Calculated properties

monoclinic F₈Na₃Ta (space group C2/c), at 6 GPa
functional: r2SCAN
calculated Eg: 5.69 eV

tetragonal Ag₂BePbS₄ (space group I4̄2m)
functional: PBEsol
cell volume per atom: 21.2 Å3/atom

trigonal ordered Ta₀.₅Nb₀.₅PtSe₃Te (space group P3m1)
functional: r2SCAN+rVV10
cell volume per atom: 23.5 Å3/atom

cubic Cl₃KMn
functional: PBEsol+SOC
maximum atom-resolved spin moment: 4.331 μB
maximum magnitude of the site-projected orbital moment: 0.004 μB
observed: Cl3KMn (β, Pnma): ordered moment = 3.78 μB (for Mn, spiral magnetic structure)